Simulation summary

DFT (PBE) predicts that Hf3CN2 (space group P-3m1) has an atomic volume of 12.0 Å³/atom.
PET-MAD-S 1.6+D3(BJ) (machine-learned potential) predicts that ordered In0.25Ga0.5Al0.25Se (space group No. 156) (-2% biaxial strain in the (0001) plane) has an atomic volume of 24.9 Å³/atom.
vdW-DF-cx gives MnCl2 (space group No. 12) (+1% uniaxial strain along [100]) an atomic volume of 21.5 Å³/atom.
PBE+D3(BJ) predicts that ZrSSe (space group No. 187) has an atomic volume of 22.8 Å³/atom.
DFT (PBEsol) gives ordered Sn0.375Ge0.0625Si0.5625 (space group No. 160) an atomic volume of 26.0 Å³/atom.
DFT (PBEsol) predicts that Sb2B3N5 (space group No. 160) (+2% uniaxial strain along [0001]) has an atomic volume of 9.6 Å³/atom.
PET-OMat-S (machine-learned potential) gives Sr2AlTaO6 (space group No. 123) (+0.75% biaxial strain in the (110) plane) an atomic volume of 12.5 Å³/atom.
MACE-MPA-0 (machine-learned potential) gives CoNi4Si10 (space group No. 71) an atomic volume of 13.3 Å³/atom.
PET-MAD-S 1.6+D3(BJ) (machine-learned potential) gives SiGeN2O (space group No. 9) (+2% uniaxial strain along [100]) an atomic volume of 12.8 Å³/atom.
EAM (force field) gives NiAl4 (space group No. 139) an atomic volume of 15.6 Å³/atom.
DFT (r2SCAN) gives BaSr2O3 (space group No. 164) (-3% uniaxial strain along [0001]) an atomic volume of 18.3 Å³/atom.
DFT (PBE) gives ScYTi2O6 (space group R32) (at 4.5 GPa) an atomic volume of 11.1 Å³/atom.